DFT results

Within r2SCAN, Sc on the Hf site complexed with N on the O site in monoclinic hafnium oxide [P21/c] is found to have a lowest energy found relative to the nearest pair (charge -2, 4.6 Å apart) of -0.20 eV and a lowest energy found relative to the nearest pair (charge -2, 4.92 Å apart) of -0.23 eV.
Within r2SCAN+rVV10 with HSE06 band edges, a Br interstitial in GaPoBr [P21/c] is found to have a unpaired electrons (charge +1) of 0.00, a unpaired electrons (charge 0) of 1 and a unpaired electrons (charge -1) of 0.00.
P on the C site in MgB2C2 [Cmce] (on the 8f position with (x, y, z) = (0, 0.08, 0.77)) was studied in r2SCAN with HSE06 band edges, where its transition level above valence band (+1/0) equals 1.77 eV and its transition level below conduction band (+1/0) equals 0.12 eV.
Within r2SCAN+rVV10 with HSE06 band edges, a Br-site vacancy in C8H12Br2O4 [P21/c] (at the chemical potentials of the host's decomposition phases) is found to have a formation energy with Fermi level in mid gap of 1.11 eV.
A neutral Ca-site vacancy in calcium orthogermanate [Pnma] (Wyckoff position 4a at (0, 0, 0), Ca-rich limit) was studied in r2SCAN, where its unrelaxed formation energy equals 10.96 eV and its change of net moment equals 2 μB.
Within r2SCAN, the (0 0 1) facet of neptunium [Pnma] (outermost layer Np, subsurface Np and Np) is found to have an outer atoms move out from slab middle (Np) of -0.44 Å.
Within r2SCAN with HSE06 band edges, an O interstitial in K2Ca6Si4O15 [P2/c] is found to have a transition level above valence band (+2/+1) of 0.67 eV, a transition level below conduction band (+2/+1) of 5.99 eV, a transition level above valence band (+1/0) of 0.98 eV, a transition level below conduction band (+1/0) of 5.68 eV, a transition level above valence band (0/-2) of 2.70 eV and a transition level below conduction band (0/-2) of 3.96 eV.
Within r2SCAN+rVV10, the (11-21) surface of Ge2Sb2S5 [P-3m1] (ending in S over Ge) is found to have a surface energy of 0.34 J/m².
A Ca-site vacancy in CaMg3SiN4 [I41/a] (growth conditions most conducive to defect formation) was studied in r2SCAN with HSE06 band edges (remark: further charges may be stable), where its formation energy with Fermi level at valence band top (charge -1) equals 4.87 eV and its formation energy with Fermi level at valence band top (charge -2) equals 6.01 eV.
Within HSE06, the (110) surface of Ba2In2O5 [Ima2] (ending in half a plane of In over BaO, from the bulk band edges) is found to have an electron affinity of 2.17 eV.
The (01-12) facet of delafossite silver aluminate [R-3m] (outermost layer O, subsurface AgAl) was studied in r2SCAN, where its filled surface states above valence top equals 0.32 eV and its tensile surface stress averaged over directions equals 1.5 N/m.
A disordered solid solution of (Ba0.75Ca0.25)2CuO3 [Immm] was studied in r2SCAN, where its volume equals 15.9 Å³ per atom.